According to HISS, PtIr in P4/nmm, tetragonal has an electronic DOS in a window of about ±0.4 eV centered on the Fermi energy of 0.706 states/eV per atom. At the PBEsol+D3(BJ) level, Cs3PSe3 in R3m, rhombohedral shows a calculated band gap of 1.95 eV. According to r2SCAN, ordered Hf0.2Zr0.4Ti0.4N in I4mm, tetragonal (remark: doubtful: it includes the strain energy of another functional's geometry) has an enthalpy of formation of -1.93 eV per atom. At the r2SCAN level, CoAgCu2 in R3m shows an enthalpy of formation of 0.22 eV per atom. According to MACE-MPA-0 (machine-learned potential), La2BaO2 in I4/mmm, tetragonal has a frequency of the lowest Γ-point optical mode (negative values denote imaginary frequencies) of 38.70 1/cm. At the LDA level, TaHfSSe3 in P3m1, trigonal shows an electronic DOS in a window of about ±0.4 eV centered on the Fermi energy of 0.383 states/eV per atom. At the HLE16 level, the (100) face of ordered In0.5Ga0.5S0.5Se0.5 in Pmn21, orthorhombic (t_film = 3.9 Å) shows an ionization potential (IP) of 6.93 eV. According to PBEsol, a neutral O interstitial defect (O(i)) in Ga6N2PAs3 in P1, triclinic (simulation box of 24 atoms) has an electronic DOS in a window of about ±0.4 eV centered on the Fermi energy of 0.080 states/eV per atom. According to MACE-MPA-0 (machine-learned potential), a neutral Ge vacancy in V2Ni9Ge in P4/mmm (48-atom cell, from the pure elements) has an E_form of 2.01 eV. At the r2SCAN level, Zn3Zr2Hf in P4/mmm, tetragonal shows an electronic DOS in a window of about ±0.2 eV centered on the Fermi energy of 0.220 states/eV per atom. At the optPBE-vdW level, a sheet of HfVS2Se2 shows an electronic DOS in a window of about ±0.4 eV centered on the Fermi energy of 0.490 states/eV per atom, a spin polarization near EF of 67.07 % and a max. atomic spin moment ms of 1.109 Bohr magnetons. At the r²SCAN+D3(BJ) level, a substitutional C impurity at the S site (C(S)) (4-fold site) in Bi2OS2 in P4/nmm, tetragonal (25% C doping) (remark: doubtful: the moment doesn't fit the electron count, so bands are partly filled on this k-mesh) shows a calculated ε(lowest unoccupied) − ε(highest occupied) of 0.000 eV. According to HSE06, the (001) face of TlRb2Br3 in Immm, orthorhombic (t_film = 7.2 Å) has a surface formation energy of 0.20 J m⁻². At the HSE06 level, a neutral missing Sr atom (Va(Sr)) (site 2 of 2) in VMoSr4O8 in Cmmm, orthorhombic (simulation box of 28 atoms) (remark: doubtful) shows a spin polarization near EF of 68.65 % and a total spin magnetic moment of the cell of 4 Bohr magnetons. According to r2SCAN, the (110) face of Pt3Co2 in I4/mmm, tetragonal (t_film = 5.7 Å) has a workfunction of 5.21 eV. According to r²SCAN+rVV10, the (010) face of CuScSrTe3 in P21/m, monoclinic (t_film = 6.3 Å) has a calculated lowest direct band-gap energy E_dir of 0.674 eV. According to PBEsol, the (100) surface of MgZn3O4 in I4/mmm (8.5 Å film) has a surface formation energy of 0.82 J m⁻². At the r2SCAN level, AgCuAu2Sn2 in Cmme shows an average volume per atom of 19.3 Å³ per atom. At the vdW-DF2 level, a neutral S-on-Mo antisite (S(Mo)) in Mo2TiWS8 in Imm2, orthorhombic (simulation box of 24 atoms) shows an electronic DOS in a window of about ±0.4 eV centered on the Fermi energy of 0.417 states/eV per atom. At the r²SCAN+SOC level, a substitutional La impurity at the Ca site (La(Ca)) (next to 8 Ag) in GaAg2Ca3 in P4/mmm, tetragonal (16.7% La doping) shows an electronic DOS in a window of about ±0.4 eV centered on the Fermi energy of 0.606 states/eV per atom. According to r2SCAN, a neutral missing Ni atom (v(Ni)) (next to 4 In and 8 Ni) in SnInNi6 in P4/mmm, tetragonal (simulation box of 32 atoms) (remark: doubtful) has a total spin magnetic moment of the cell of 4.301 Bohr magnetons. At the LDA level, a neutral native Ni interstitial (Ni(i)) in NiNaO6I in P312, trigonal (simulation box of 27 atoms) shows a total spin magnetic moment of the cell of 4 Bohr magnetons and a max. atomic spin moment ms of 0.800 Bohr magnetons. At the r²SCAN+rVV10 level, ordered PbS0.25Se0.75 in P21/m, monoclinic shows an average volume per atom of 28.3 Å³ per atom. At the PBEsol level, the (010) face of Ir5WTi6 in Cmmm, orthorhombic (t_film = 6.4 Å) shows a workfunction of 4.54 eV.